PBEsol (partly with r²SCAN force constants) + T-matrix and Boltzmann transport run on cubic diamond (carbon), substitutional titanium atom (Ti_C), neutral, 1e20 defects/cm³, 300 K, relaxation-time approximation (remark: the same calculation in r2SCAN missed its lab check; from a small supercell, whose images affect the defect strongly) finished: phonon frequency at 50% cumulative lattice thermal conductivity = 4.9 THz, phonon mean free path at 50% cumulative thermal conductivity = 1900 nm
r2SCAN run on amorphous multicomponent oxide with In, Ga and Zn cations in a mole ratio of 10:1:1, O atom (bonded to 4 In; 2.87 Å from the defect) at an O vacancy holding one H (charge -1; as H on metal; the missing O was bonded to 3 In; nearest metals In at 2.1 Å, In at 2.2 Å, In at 2.3 Å, In at 2.6 Å and In at 3.6 Å) (remark: not checked against measurements; a learned potential made the glass; it may ionize in a larger cell; metals trap two of the electrons, and in HSE06 such forms are almost never as stable as charge +1; without the cell's charged background, about 0.2 eV higher per unit of positive charge; with the core hole its sign may differ) finished: initial-state ΔBE(O 1s) vs. the O mean in the defect-free film = 0.21 eV, ΔEB(O 1s, initial state) with respect to the same site in the defect-free cell = 0.15 eV
harmonic transition-state theory on RPBE//rev-vdW-DF2 run on Sc(C5H5)2Cl* + Al(CH3)3* → Sc(C5H5)2* + Al(CH3)3Cl* on Al3Sc(111) (Al/Sc-terminated) (remark: a lower path, on which other bonds change too, may exist; only an estimate, as no saddle converged) finished: log10 of the forward rate constant in s⁻¹ at 200 °C, per site at unit coverages = 5.2, log10 of the forward rate constant in s⁻¹ at 300 °C, per site at unit coverages = 6.6, log10 of the forward rate constant in s⁻¹ at 400 °C, per site at unit coverages = 7.5
HISS run on nitrogen-on-oxygen substitutional defect in amorphous indium-gallium-zinc oxide (In:Ga:Zn molar ratio of 5:1:3), at an O site originally bonded to Ga at 1.79 Å, Zn at 1.88 Å, In at 2.10 Å, Fermi level at the conduction band minimum, against ½N2 and ½O2 (remark: a learned potential made the glass; not checked against measurements, and a related check on crystals missed; a single hole may be bound too weakly; one site in one model) finished: E^f (q = 0) = 4.84 eV